Relaxed structures from a DFT study of aniline adsorbed on hydroxylated α-Al2O3(1-102), with 4.1 terminal OH and 4.1 bridging OH per nm²

They can include metastable forms and reference structures, such as a clean host or a free molecule. Learned potentials proposed many of the starting structures, and made any amorphous part.

A slab (Al60C6H27NO100), relaxed in r2SCAN+rVV10 with the first 65 atoms held:
194
Lattice="10.7983 0 0 0.6738 11.2722 0 0 0 34" pbc="T T F"
H 9.309 0.597 5
H 5.128 2.852 5.002
H 0.938 5.106 5
H 7.551 7.364 5.001
H 3.372 9.616 5.002
O 9.184 0.006 5.743
O 5 2.26 5.744
O 0.815 4.515 5.743
O 7.428 6.771 5.744
O 3.245 9.024 5.744
H 6.199 1.309 6.363
H 2.016 3.564 6.362
H 8.631 5.818 6.363
H 4.444 8.073 6.362
H 11.059 10.328 6.363
O 6.59 0.655 7.027
O 2.405 2.909 7.026
O 9.019 5.164 7.027
O 4.834 7.418 7.027
O 0.65 9.673 7.026
O 1.938 0.255 7.116
O 8.552 2.51 7.116
O 4.368 4.764 7.116
O 10.981 7.018 7.116
O 6.796 9.273 7.116
Al 8.48 0.653 7.254
Al 4.296 2.907 7.255
Al 10.91 5.162 7.255
Al 6.725 7.416 7.255
Al 2.541 9.671 7.255
Al 1.013 1.689 7.575
Al 7.627 3.944 7.575
Al 3.443 6.198 7.575
Al 10.056 8.452 7.575
Al 5.872 10.707 7.576
O 10.252 0.896 8.113
O 4.387 1.123 8.067
O 6.068 3.151 8.114
O 0.202 3.378 8.067
O 1.883 5.405 8.114
O 6.816 5.633 8.067
O 8.497 7.659 8.114
O 2.631 7.887 8.067
O 4.312 9.914 8.114
O 9.245 10.141 8.067
Al 2.867 0.288 8.807
Al 9.481 2.543 8.807
Al 5.297 4.797 8.807
Al 1.112 7.052 8.807
Al 7.726 9.306 8.807
Al 6.195 1.466 8.877
Al 2.01 3.721 8.877
Al 8.624 5.976 8.878
Al 4.439 8.23 8.877
Al 11.053 10.484 8.877
O 7.992 1.322 9.22
O 1.819 1.793 9.235
O 3.807 3.576 9.22
O 8.433 4.047 9.235
O 10.421 5.831 9.22
O 4.249 6.301 9.235
O 6.236 8.085 9.22
O 10.862 8.556 9.235
O 2.051 10.34 9.22
O 6.678 10.811 9.236
O 10.095 2.152 10.536
O 5.913 4.409 10.535
O 1.725 6.666 10.537
O 8.338 8.918 10.542
O 4.158 11.171 10.537
O 5.494 1.72 10.557
O 1.307 3.978 10.555
O 7.922 6.233 10.559
O 3.737 8.486 10.557
O 10.349 10.736 10.559
Al 8.586 0.92 10.901
Al 1.105 2.057 10.929
Al 4.405 3.177 10.899
Al 7.721 4.314 10.929
Al 11.015 5.435 10.9
Al 3.534 6.572 10.928
Al 6.837 7.696 10.905
Al 10.143 8.826 10.931
Al 2.647 9.943 10.901
Al 5.97 11.075 10.933
O 7.1 0.09 11.637
O 1.231 0.346 11.611
O 2.914 2.348 11.626
O 7.845 2.6 11.608
O 9.525 4.604 11.629
O 3.66 4.859 11.605
O 5.342 6.86 11.627
O 10.272 7.114 11.612
O 1.155 9.115 11.635
O 6.093 9.368 11.623
Al 3.047 0.636 12.304
Al 6.354 1.768 12.342
Al 9.651 2.888 12.303
Al 2.169 4.029 12.33
Al 5.469 5.148 12.3
Al 8.78 6.285 12.342
Al 1.279 7.403 12.31
Al 4.603 8.534 12.342
Al 7.896 9.658 12.345
Al 11.215 10.785 12.348
O 4.855 0.536 12.706
O 9.451 0.97 12.683
O 0.661 2.799 12.696
O 5.266 3.228 12.675
O 7.275 5.053 12.702
O 1.08 5.486 12.678
O 3.088 7.307 12.703
O 7.697 7.742 12.695
O 9.707 9.563 12.722
O 3.509 9.991 12.678
O 2.323 0.909 13.991
O 6.955 1.378 14.022
O 8.932 3.157 13.991
O 2.763 3.633 14.013
O 4.752 5.407 13.991
O 9.38 5.883 14.024
O 0.564 7.669 14.007
O 5.192 8.14 14.021
O 1.015 10.404 14.037
O 7.217 9.913 14.06
Al 4.557 3.486 14.348
Al 5.49 0.125 14.444
Al 8.743 1.215 14.358
Al 1.281 2.411 14.42
Al 7.881 4.655 14.426
Al 0.385 5.743 14.357
Al 3.705 6.906 14.424
Al 7.002 8.028 14.386
Al 2.819 10.252 14.354
Al 10.286 9.16 14.457
O 4.685 1.813 15.111
O 0.511 4.06 15.117
O 7.116 6.311 15.134
O 2.931 8.57 15.135
O 10.56 1.586 15.153
O 6.368 3.829 15.165
O 2.184 6.081 15.165
O 8.791 8.31 15.215
O 4.613 10.593 15.153
O 9.56 10.832 15.175
Al 3.14 1.012 15.639
Al 9.753 3.264 15.631
Al 5.556 5.513 15.651
Al 1.376 7.768 15.668
Al 8.021 10.029 15.892
Al 11.348 11.053 15.934
Al 6.437 2.052 15.97
Al 2.279 4.298 15.978
Al 8.895 6.53 15.954
Al 4.662 8.79 15.974
O 6.347 0.215 16.125
O 2.204 2.438 16.119
O 8.82 4.679 16.112
O 4.62 6.934 16.106
O 11.243 9.196 16.123
O 8.35 2.053 16.207
O 4.164 4.294 16.203
O 10.784 6.544 16.211
O 6.532 8.782 16.229
O 2.425 11.069 16.215
H 8.735 1.42 16.862
H 4.558 3.64 16.866
H 0.366 5.892 16.878
H 6.84 8.091 16.86
H 2.835 10.402 16.869
O 10.027 0.361 17.524
O 5.757 2.709 17.493
O 1.571 4.933 17.491
O 3.898 9.378 17.486
O 8.237 7.049 17.551
N 8.649 9.781 17.808
H 8.786 8.762 17.904
H 9.556 10.27 17.872
H 10.676 0.683 18.152
H 5.622 2.084 18.209
H 8.156 6.33 18.181
H 4.448 9.667 18.217
H 1.535 4.383 18.273
C 7.763 10.259 18.827
H 7.983 0.934 18.898
H 6.705 8.401 19.022
C 7.197 0.298 19.286
C 6.771 9.432 19.349
C 6.306 0.782 20.234
C 5.878 9.925 20.295
H 6.406 1.804 20.583
H 5.111 9.269 20.692
C 5.969 11.24 20.735
H 4.6 0.348 21.473

A slab (Al60C6H27NO100), relaxed in r2SCAN+rVV10 with the first 65 atoms held:
194
Lattice="10.7983 0 0 0.6738 11.2722 0 0 0 34" pbc="T T F"
H 9.309 0.597 5
H 5.128 2.852 5.002
H 0.938 5.106 5
H 7.551 7.364 5.001
H 3.372 9.616 5.002
O 9.184 0.006 5.743
O 5 2.26 5.744
O 0.815 4.515 5.743
O 7.428 6.771 5.744
O 3.245 9.024 5.744
H 6.199 1.309 6.363
H 2.016 3.564 6.362
H 8.631 5.818 6.363
H 4.444 8.073 6.362
H 11.059 10.328 6.363
O 6.59 0.655 7.027
O 2.405 2.909 7.026
O 9.019 5.164 7.027
O 4.834 7.418 7.027
O 0.65 9.673 7.026
O 1.938 0.255 7.116
O 8.552 2.51 7.116
O 4.368 4.764 7.116
O 10.981 7.018 7.116
O 6.796 9.273 7.116
Al 8.48 0.653 7.254
Al 4.296 2.907 7.255
Al 10.91 5.162 7.255
Al 6.725 7.416 7.255
Al 2.541 9.671 7.255
Al 1.013 1.689 7.575
Al 7.627 3.944 7.575
Al 3.443 6.198 7.575
Al 10.056 8.452 7.575
Al 5.872 10.707 7.576
O 10.252 0.896 8.113
O 4.387 1.123 8.067
O 6.068 3.151 8.114
O 0.202 3.378 8.067
O 1.883 5.405 8.114
O 6.816 5.633 8.067
O 8.497 7.659 8.114
O 2.631 7.887 8.067
O 4.312 9.914 8.114
O 9.245 10.141 8.067
Al 2.867 0.288 8.807
Al 9.481 2.543 8.807
Al 5.297 4.797 8.807
Al 1.112 7.052 8.807
Al 7.726 9.306 8.807
Al 6.195 1.466 8.877
Al 2.01 3.721 8.877
Al 8.624 5.976 8.878
Al 4.439 8.23 8.877
Al 11.053 10.484 8.877
O 7.992 1.322 9.22
O 1.819 1.793 9.235
O 3.807 3.576 9.22
O 8.433 4.047 9.235
O 10.421 5.831 9.22
O 4.249 6.301 9.235
O 6.236 8.085 9.22
O 10.862 8.556 9.235
O 2.051 10.34 9.22
O 6.678 10.811 9.236
O 10.096 2.152 10.536
O 5.912 4.409 10.535
O 1.725 6.665 10.536
O 8.338 8.918 10.541
O 4.158 11.172 10.537
O 5.494 1.72 10.558
O 1.308 3.977 10.556
O 7.921 6.233 10.559
O 3.737 8.486 10.556
O 10.349 10.736 10.559
Al 8.585 0.92 10.901
Al 1.106 2.057 10.929
Al 4.405 3.178 10.899
Al 7.72 4.314 10.929
Al 11.014 5.434 10.9
Al 3.534 6.571 10.928
Al 6.837 7.696 10.905
Al 10.142 8.825 10.93
Al 2.647 9.943 10.901
Al 5.969 11.075 10.933
O 7.099 0.09 11.636
O 1.232 0.346 11.612
O 2.915 2.348 11.628
O 7.844 2.6 11.608
O 9.525 4.603 11.629
O 3.661 4.858 11.607
O 5.343 6.86 11.628
O 10.272 7.113 11.611
O 1.155 9.115 11.634
O 6.093 9.367 11.623
Al 3.048 0.636 12.306
Al 6.353 1.768 12.343
Al 9.651 2.888 12.303
Al 2.17 4.028 12.331
Al 5.468 5.148 12.303
Al 8.78 6.284 12.341
Al 1.279 7.402 12.307
Al 4.603 8.533 12.342
Al 7.894 9.658 12.345
Al 11.214 10.785 12.345
O 4.855 0.535 12.709
O 9.45 0.969 12.682
O 0.663 2.798 12.697
O 5.266 3.229 12.678
O 7.274 5.052 12.702
O 1.08 5.484 12.678
O 3.089 7.305 12.699
O 7.697 7.741 12.695
O 9.706 9.563 12.719
O 3.51 9.991 12.678
O 2.326 0.905 13.997
O 6.954 1.379 14.021
O 8.931 3.156 13.99
O 2.764 3.632 14.016
O 4.751 5.411 13.996
O 9.379 5.881 14.023
O 0.56 7.667 14
O 5.194 8.14 14.023
O 1.012 10.404 14.035
O 7.217 9.913 14.06
Al 5.492 0.125 14.448
Al 8.74 1.214 14.357
Al 1.283 2.408 14.422
Al 4.56 3.485 14.352
Al 7.88 4.653 14.427
Al 0.383 5.74 14.354
Al 3.704 6.91 14.422
Al 7.007 8.028 14.388
Al 2.816 10.251 14.352
Al 10.283 9.16 14.454
O 4.684 1.81 15.114
O 0.512 4.058 15.119
O 7.115 6.31 15.135
O 2.928 8.564 15.112
O 10.56 1.585 15.151
O 6.366 3.828 15.168
O 2.186 6.081 15.164
O 8.796 8.307 15.212
O 4.611 10.588 15.166
O 9.56 10.831 15.173
Al 9.753 3.262 15.629
Al 3.141 1.008 15.651
Al 5.554 5.517 15.655
Al 1.374 7.768 15.652
Al 8.022 10.029 15.899
Al 11.344 11.054 15.929
Al 6.437 2.051 15.976
Al 2.281 4.297 15.976
Al 8.897 6.529 15.953
Al 4.673 8.801 15.964
O 6.351 0.217 16.123
O 2.203 2.437 16.123
O 8.821 4.678 16.111
O 4.617 6.942 16.12
O 11.247 9.194 16.121
O 8.351 2.052 16.207
O 4.166 4.296 16.207
O 10.786 6.542 16.206
O 6.543 8.778 16.219
O 2.419 11.066 16.213
H 8.737 1.419 16.863
H 4.561 3.64 16.869
H 0.371 5.892 16.872
H 6.841 8.1 16.866
H 2.807 10.398 16.871
O 10.03 0.363 17.52
O 5.754 2.706 17.497
O 1.583 4.939 17.494
O 3.964 9.447 17.477
O 8.247 7.042 17.552
N 8.659 9.78 17.804
H 8.807 8.764 17.899
H 9.564 10.274 17.864
H 10.676 0.695 18.145
H 5.605 2.074 18.204
H 8.172 6.32 18.18
H 3.877 8.883 18.245
H 1.513 4.363 18.255
C 7.788 10.245 18.847
H 7.934 0.955 18.852
H 6.804 8.357 19.093
C 7.192 0.293 19.282
C 6.851 9.389 19.417
C 6.327 0.755 20.265
C 5.988 9.858 20.399
H 6.401 1.785 20.596
H 5.263 9.182 20.837
C 6.051 11.179 20.824
H 4.703 0.269 21.59

A slab (Al60C6H27NO100), relaxed in r2SCAN+rVV10 with the first 65 atoms held:
194
Lattice="10.7983 0 0 0.6738 11.2722 0 0 0 34" pbc="T T F"
H 9.309 0.597 5
H 5.128 2.852 5.002
H 0.938 5.106 5
H 7.551 7.364 5.001
H 3.372 9.616 5.002
O 9.184 0.006 5.743
O 5 2.26 5.744
O 0.815 4.515 5.743
O 7.428 6.771 5.744
O 3.245 9.024 5.744
H 6.199 1.309 6.363
H 2.016 3.564 6.362
H 8.631 5.818 6.363
H 4.444 8.073 6.362
H 11.059 10.328 6.363
O 6.59 0.655 7.027
O 2.405 2.909 7.026
O 9.019 5.164 7.027
O 4.834 7.418 7.027
O 0.65 9.673 7.026
O 1.938 0.255 7.116
O 8.552 2.51 7.116
O 4.368 4.764 7.116
O 10.981 7.018 7.116
O 6.796 9.273 7.116
Al 8.48 0.653 7.254
Al 4.296 2.907 7.255
Al 10.91 5.162 7.255
Al 6.725 7.416 7.255
Al 2.541 9.671 7.255
Al 1.013 1.689 7.575
Al 7.627 3.944 7.575
Al 3.443 6.198 7.575
Al 10.056 8.452 7.575
Al 5.872 10.707 7.576
O 10.252 0.896 8.113
O 4.387 1.123 8.067
O 6.068 3.151 8.114
O 0.202 3.378 8.067
O 1.883 5.405 8.114
O 6.816 5.633 8.067
O 8.497 7.659 8.114
O 2.631 7.887 8.067
O 4.312 9.914 8.114
O 9.245 10.141 8.067
Al 2.867 0.288 8.807
Al 9.481 2.543 8.807
Al 5.297 4.797 8.807
Al 1.112 7.052 8.807
Al 7.726 9.306 8.807
Al 6.195 1.466 8.877
Al 2.01 3.721 8.877
Al 8.624 5.976 8.878
Al 4.439 8.23 8.877
Al 11.053 10.484 8.877
O 7.992 1.322 9.22
O 1.819 1.793 9.235
O 3.807 3.576 9.22
O 8.433 4.047 9.235
O 10.421 5.831 9.22
O 4.249 6.301 9.235
O 6.236 8.085 9.22
O 10.862 8.556 9.235
O 2.051 10.34 9.22
O 6.678 10.811 9.236
O 10.093 2.155 10.541
O 5.914 4.409 10.537
O 1.727 6.661 10.536
O 8.341 8.918 10.535
O 4.154 11.174 10.536
O 5.493 1.723 10.556
O 1.306 3.973 10.559
O 7.923 6.229 10.558
O 3.736 8.486 10.555
O 10.35 10.742 10.559
Al 8.592 0.932 10.905
Al 1.099 2.062 10.93
Al 4.403 3.18 10.901
Al 7.725 4.311 10.933
Al 11.014 5.429 10.901
Al 3.535 6.566 10.929
Al 6.834 7.687 10.899
Al 10.149 8.823 10.929
Al 2.645 9.943 10.9
Al 5.963 11.081 10.928
O 7.098 0.097 11.629
O 1.229 0.35 11.611
O 2.91 2.352 11.634
O 7.849 2.604 11.622
O 9.528 4.599 11.636
O 3.661 4.855 11.612
O 5.343 6.857 11.628
O 10.273 7.109 11.607
O 1.156 9.112 11.629
O 6.09 9.367 11.607
Al 3.034 0.639 12.307
Al 6.359 1.77 12.342
Al 9.65 2.895 12.345
Al 2.171 4.022 12.345
Al 5.477 5.145 12.306
Al 8.782 6.277 12.342
Al 1.282 7.397 12.303
Al 4.599 8.537 12.331
Al 7.897 9.657 12.303
Al 11.209 10.793 12.341
O 4.844 0.542 12.699
O 9.452 0.978 12.695
O 0.663 2.8 12.719
O 5.266 3.228 12.678
O 7.284 5.044 12.709
O 1.081 5.479 12.682
O 3.092 7.307 12.697
O 7.695 7.739 12.677
O 9.703 9.561 12.702
O 3.509 9.993 12.678
O 2.315 0.904 14
O 6.949 1.377 14.023
O 2.767 3.641 14.034
O 4.755 5.415 13.996
O 9.383 5.888 14.02
O 0.562 7.666 13.99
O 5.193 8.141 14.016
O 7.18 9.921 13.995
O 1.01 10.39 14.022
O 8.972 3.15 14.059
Al 5.459 0.147 14.422
Al 8.762 1.265 14.388
Al 4.571 3.488 14.351
Al 7.921 4.634 14.447
Al 0.371 5.724 14.357
Al 3.712 6.918 14.422
Al 6.988 7.995 14.352
Al 10.309 9.163 14.426
Al 2.811 10.249 14.354
Al 1.24 2.397 14.454
O 4.683 1.802 15.112
O 7.113 6.32 15.114
O 2.941 8.568 15.119
O 9.544 10.82 15.135
O 10.552 1.544 15.212
O 6.366 3.825 15.165
O 0.517 4.068 15.173
O 2.191 6.094 15.151
O 8.795 8.338 15.167
O 4.614 10.59 15.164
Al 1.383 7.772 15.629
Al 3.129 1.005 15.652
Al 5.57 5.517 15.651
Al 7.983 10.026 15.654
Al 9.777 3.267 15.899
Al 2.301 4.291 15.93
Al 6.428 2.039 15.963
Al 8.866 6.561 15.975
Al 4.71 8.806 15.976
Al 11.325 11.039 15.954
O 6.372 0.18 16.12
O 2.204 2.431 16.122
O 8.78 4.726 16.122
O 4.632 6.946 16.123
O 11.25 9.188 16.111
O 8.298 2.015 16.218
O 4.174 4.303 16.213
O 10.779 6.562 16.207
O 6.595 8.805 16.206
O 2.417 11.052 16.206
H 8.598 1.336 16.863
H 4.563 3.635 16.87
H 0.367 5.928 16.862
H 6.991 8.149 16.869
H 2.799 10.401 16.872
O 5.718 2.686 17.476
O 1.661 4.873 17.521
O 8.182 7.218 17.495
O 4.012 9.448 17.494
O 9.999 0.282 17.552
N 10.411 3.02 17.806
H 10.553 2.004 17.904
H 0.518 3.511 17.869
H 2.309 5.206 18.144
H 5.628 2.123 18.244
H 8.033 6.587 18.203
H 10.594 10.835 18.181
H 3.941 8.873 18.255
C 9.535 3.494 18.842
H 10.386 5.462 18.867
H 8.52 1.62 19.07
C 9.627 4.811 19.283
C 8.577 2.651 19.397
C 8.755 5.284 20.254
C 7.706 3.131 20.367
H 8.841 6.311 20.59
H 6.964 2.465 20.792
C 7.783 4.449 20.796
H 7.102 4.821 21.552
